When the band of the symmetric Mo-C stretch of CH2 bonded to C and three Mo (mixed with the skeletal bend at Mo bonded to C and 10 Mo; one mode per cell) at the reacting site after the step Et* → CH2=CH2* + H* (earlier: Et is adsorbed alone) on clean (110) surface of molybdenum (simulation cell of 1.1 nm²) is calculated with r²SCAN+rVV10 (remark: the product may have lower forms), the mean internuclear distance r of the bonds taking part in the stretch is 2.394 Å, the bond-projected interatomic force constant in Cartesian coordinates is 2.7 eV/Å² and the fraction of the band's vibrational character from the assigned motion is 41 %.
When the band of the O-H stretch of OH bonded to Si (one mode per cell) at the reacting site after the step O-HfI3* + NH3 → O-HfI2(NH2)* + HI (earlier: HfI4 binds at O-H and loses I as HI) on α-cristobalite SiO2(101) surface with 4.9 single silanol groups per nm² (simulation cell of 1.6 nm²) is calculated with rev-vdW-DF2 (remark: the product may have lower forms), the mean internuclear distance r of the bonds taking part in the stretch is 0.972 Å.
We ran r²SCAN+rVV10 on the band of the Hf-O stretch of O bonded to Hf and Mo (mixed with the antisymmetric Hf-O stretch of O bonded to three Hf and Mo; Mo-O stretch of O bonded to three Hf and Mo; one mode per cell) at the reacting site before the step O-H* + O-MoO2Cl* → (O)2MoO2* + HCl (earlier: MoO2Cl2 binds at O-H and loses Cl as HCl) on hydroxylated (-111) face of monoclinic-phase HfO2 with singly coordinated OH at 2.3 nm⁻² and bridging OH at 2.3 nm⁻² (simulation cell of 1.3 nm²) (remark: other bonds also changed, which the equation doesn't show) and found that its mean internuclear distance r of the bonds taking part in the stretch is 2.198 Å, its bond-projected interatomic force constant in Cartesian coordinates is 2.7 eV/Å² and its fraction of the band's vibrational character from the assigned motion is 41 %.
We ran r²SCAN+rVV10 on the band of the N-C stretch of CH2 bonded to C and N (mixed with the N-C stretch of CH3 bonded to N; the higher in wavenumber of 2 such; 3 modes per cell) at the reacting site after the step Si-H* + Hf(NEtMe)4 → Si-Hf(NEtMe)3* + HNEtMe on Si(100)-(2×1), with one H on each dimer atom (1.2 nm² cell) (remark: the product may have lower forms) and found that its mean internuclear distance r of the bonds taking part in the stretch is 1.453 Å, its bond-projected interatomic force constant in Cartesian coordinates is 19.0 eV/Å² and its fraction of the band's vibrational character from the assigned motion is 39 %.
We ran rev-vdW-DF2 on the band of the Si-N stretch of NH2 bonded to Si (one mode per cell) at the reacting site before the step N-MoCl4* + NH3 → N-MoCl3(NH2)* + HCl (earlier: MoCl5 binds at N-H and loses Cl as HCl; one surface proton had also moved) on β-Si3N4(0001) with 6.0 NH2/nm² and 6.0 NH/nm² (simulation cell of 1.5 nm²) and found that its mean internuclear distance r of the bonds taking part in the stretch is 1.709 Å.
We ran rev-vdW-DF2 on the band of the O-H stretch of hydrogen-bonded OH bonded to two Zn (one mode per cell) at the reacting site after the step O-SiH2(NEt2)* + H2O → O-SiH2(OH)* + HNEt2 (earlier: SiH2(NEt2)2 binds at O-H and loses NEt2 as HNEt2) on amorphous InGaZnO4 with 6.9 OH per nm² (1.2 nm² cell) (remark: one small patch, and a learned potential made the glass; the product may have lower forms) and found that its mean internuclear distance r of the bonds taking part in the stretch is 0.983 Å.